Simulation summary

| Compound | Space group | Functional | Result |
|---|---|---|---|
| langasite-type Ba₃Co₃(TeO₆)(PO₄)₂ | - | r2SCAN+U | average atomic basin volume of barium from Bader analysis 24.6 Å³; average atomic basin volume of cobalt from Bader analysis 10.8 Å³; average atomic basin volume of phosphorus from Bader analysis 2.9 Å³; average atomic basin volume of tellurium from Bader analysis 8.5 Å³; average atomic basin volume of oxygen from Bader analysis 15.2 Å³ |
| CaMgBi₃ | #57 | r2SCAN+rVV10 | average atomic basin volume of calcium from Bader analysis 15.4 Å³; average atomic basin volume of magnesium from Bader analysis 8.0 Å³; average atomic basin volume of bismuth from Bader analysis 40.9 Å³ |
| AgV₂F₁₂ | #2 | r2SCAN+rVV10 | average atomic basin volume of silver from Bader analysis 14.8 Å³; average atomic basin volume of vanadium from Bader analysis 5.8 Å³; average atomic basin volume of fluorine from Bader analysis 13.8 Å³ |
| Pt₅Cu₂Sn | #55 | r2SCAN | average atomic basin volume of platinum from Bader analysis 17.1 Å³; average atomic basin volume of copper from Bader analysis 10.4 Å³; average atomic basin volume of tin from Bader analysis 13.6 Å³ |
| C8H16N2O6S | C2/c | r2SCAN+rVV10 | average atomic basin volume of carbon from Bader analysis 8.6 Å³; average atomic basin volume of hydrogen from Bader analysis 3.5 Å³; average atomic basin volume of oxygen from Bader analysis 17.0 Å³; average atomic basin volume of nitrogen from Bader analysis 12.8 Å³; average atomic basin volume of sulfur from Bader analysis 23.2 Å³ |
| Cd₂Pt₃O₈ | #166 | r2SCAN | average atomic basin volume of cadmium from Bader analysis 16.1 Å³; average atomic basin volume of platinum from Bader analysis 13.1 Å³; average atomic basin volume of oxygen from Bader analysis 12.0 Å³ |
| TiCoZn | #63 | r2SCAN | average atomic basin volume of titanium from Bader analysis 10.4 Å³; average atomic basin volume of cobalt from Bader analysis 16.1 Å³; average atomic basin volume of zinc from Bader analysis 13.5 Å³ |
| MoCr2Ga | Ama2 | r2SCAN | average atomic basin volume of molybdenum from Bader analysis 16.4 Å³; average atomic basin volume of chromium from Bader analysis 11.9 Å³; average atomic basin volume of gallium from Bader analysis 14.7 Å³ |
| Ba3Tb2IrO9 | P-3m1 | r2SCAN | average atomic basin volume of barium from Bader analysis 23.7 Å³; average atomic basin volume of terbium from Bader analysis 13.2 Å³; average atomic basin volume of iridium from Bader analysis 10.4 Å³; average atomic basin volume of oxygen from Bader analysis 14.0 Å³ |
| Sc₂Fe₃Cu | #194 | r2SCAN | average atomic basin volume of scandium from Bader analysis 11.3 Å³; average atomic basin volume of iron from Bader analysis 16.4 Å³; average atomic basin volume of copper from Bader analysis 16.7 Å³ |
| Cd3(SeO3)2(SeO4) | P21 | r2SCAN | average atomic basin volume of cadmium from Bader analysis 15.2 Å³; average atomic basin volume of selenium from Bader analysis 13.0 Å³; average atomic basin volume of oxygen from Bader analysis 14.6 Å³ |
| Ba₄PdZn₃ | #25 | r2SCAN | average atomic basin volume of barium from Bader analysis 34.8 Å³; average atomic basin volume of palladium from Bader analysis 36.3 Å³; average atomic basin volume of zinc from Bader analysis 33.8 Å³ |